First-principles data

When a neutral missing Ta atom (VTa) (site 1 of 2) in TaC (tantalum monocarbide) in P6₃mc, no. 186 (supercell of 32 atoms, under tantalum-rich conditions) is calculated with revTPSS (remark: doubtful: it includes the strain energy of another functional's geometry), the defect formation enthalpy ΔHf is 4.17 eV.

When a neutral missing In atom (VIn) (site 3 of 4) in In₂SSe in P3m1, no. 156 (relative to the pure elements, supercell of 32 atoms) is calculated with PET-OMat-S+D3(BJ) (machine-learned potential), the defect formation enthalpy ΔHf is 2.45 eV.

We ran MACE-MPA-0 (machine-learned potential) on a neutral Cs vacancy (site 2 of 3) in Cs5Cl3Br2 in Cmmm (30-atom cell, from the pure elements) and found that its defect formation enthalpy ΔHf is 3.24 eV.

We ran GGA-PBEsol on neutral Si on the C site (SiC) in C₃GeSi₄ in P6₃mc, no. 186 (relative to the pure elements, supercell of 32 atoms) and found that its defect formation enthalpy ΔHf is 1.69 eV.

When a neutral missing O atom (VO) (4-fold site) in HfO₆SnSr₂ in C2/m, no. 12 (relative to the pure elements, supercell of 30 atoms) is calculated with r²SCAN, the defect formation enthalpy ΔHf is 5.14 eV.

We ran rSCAN on a neutral missing Ge atom (VGe) (next to 3 Ge and 1 Si) in Ge₂Si in C2/m, no. 12 (biaxial ε∥ = +0.5% in (001) ({311} in cubic indices), 36 atoms/cell, Ge-rich chemical potentials) (remark: doubtful: it includes the strain energy of another functional's geometry) and found that its defect formation enthalpy ΔHf is 3.05 eV.

We ran PET-OMAD-S (machine-learned potential) on a neutral missing W atom (VW) in SnWO₄ (stannous tungstate) in I4₁md, no. 109 (relative to the pure elements, supercell of 24 atoms) and found that its defect formation enthalpy ΔHf is 1.91 eV.

We ran SevenNet-l3i5 (machine-learned potential) on a neutral Li interstitial in K5Te3 in I4/m (32-atom cell, K-rich) and found that its defect formation enthalpy ΔHf is -0.45 eV.

When neutral Ni on the Co site (NiCo) (site 2 of 2) in Co₃NiSi₈ in Cmmm, no. 65 (relative to the pure elements, supercell of 24 atoms) is calculated with GGA-PBEsol, the defect formation enthalpy ΔHf is 0.17 eV.

We ran LDA on a neutral missing Sb atom (VSb) (next to 3 Al and 1 Ga) in AlGaSb₂ in R3m, no. 160 (relative to the pure elements, supercell of 28 atoms) (remark: doubtful) and found that its defect formation enthalpy ΔHf is 3.31 eV.

We ran optB88-vdW on a neutral missing Ta atom (VTa) (site 2 of 2) in C₃Nb₄Ta₂ in Cm, no. 8 (relative to the pure elements, supercell of 27 atoms) (remark: doubtful: it includes the strain energy of another functional's geometry) and found that its defect formation enthalpy ΔHf is 4.51 eV.

When a neutral Cu interstitial in PbSi5C6 in P3m1 (36-atom cell, from the pure elements) is calculated with MACE-MPA-0 (machine-learned potential), the defect formation enthalpy ΔHf is 3.19 eV.

When a neutral missing Mg atom (VMg) (site 2 of 4) in CdMg₄S₅ in Cm, no. 8 (relative to the pure elements, supercell of 30 atoms) is calculated with PET-OMat-S (machine-learned potential), the defect formation enthalpy ΔHf is 5.73 eV.

When a neutral Li interstitial in Zn3GeO4 in R3m (32-atom cell, from the pure elements) is calculated with rSCAN (remark: doubtful: it includes the strain energy of another functional's geometry), the defect formation enthalpy ΔHf is -2.95 eV.

When a neutral missing Ta atom (VTa) in S₂SnTa in P6₃/mmc, no. 194 (relative to the pure elements, supercell of 32 atoms) is calculated with SevenNet-l3i5 (machine-learned potential), the defect formation enthalpy ΔHf is 3.95 eV.

When a neutral missing Na atom (VNa) in In₂Na in P6/mmm, no. 191 (supercell of 36 atoms, under sodium-rich conditions) is calculated with WC (remark: doubtful: it includes the strain energy of another functional's geometry), the defect formation enthalpy ΔHf is 1.04 eV.

We ran GGA-PBEsol on neutral Al on the Ni site (AlNi) in B2 nickel monoaluminide (supercell of 32 atoms, under nickel-rich conditions) and found that its defect formation enthalpy ΔHf is 3.21 eV.

We ran PBE+D3(BJ) on a neutral missing Te atom (VTe) (next to 1 Bi and 2 Sb) in a sheet of Bi₃SbSe₂Te₄ (relative to the pure elements, supercell of 20 atoms) (remark: doubtful: it includes the strain energy of another functional's geometry) and found that its defect formation enthalpy ΔHf is 1.39 eV.

When a neutral missing Te atom (VTe) in SnTe₂ (tin ditelluride) in I4₁/amd, no. 141 (supercell of 24 atoms, under tellurium-rich conditions) is calculated with GGA-PBEsol, the defect formation enthalpy ΔHf is 0.37 eV.

We ran PET-MAD-S 1.6 (machine-learned potential) on neutral B in an interstitial position (Bᵢ) in N₅NbTi₄ in C2/m, no. 12 (relative to the pure elements, supercell of 30 atoms) and found that its defect formation enthalpy ΔHf is 4.82 eV.

When neutral S on the Sn site (SSn) (next to 3 S and 3 Se) in a sheet of PtS₃Se₃Sn₂ (relative to the pure elements, supercell of 27 atoms) is calculated with GGA-PBE, the defect formation enthalpy ΔHf is 2.45 eV.

We ran GGA-PBEsol on neutral Ti on the Co site (TiCo) (site 1 of 3) in C₂Co₆MgTi in P4/mmm, no. 123 (relative to the pure elements, supercell of 40 atoms) and found that its defect formation enthalpy ΔHf is 1.03 eV.

We ran SevenNet-l3i5 (machine-learned potential) on a neutral missing O atom (VO) (site 2 of 2) in Li₄GeO₄ (lithium orthogermanate) in Cmcm, no. 63 (relative to the pure elements, supercell of 36 atoms) and found that its defect formation enthalpy ΔHf is 4.45 eV.

When a neutral S vacancy (next to 1 Ge and 2 Si) in SnSiGe2S4Se4 in Pm (24-atom cell, from the pure elements) is calculated with r²SCAN+D3(BJ), the defect formation enthalpy ΔHf is 1.35 eV.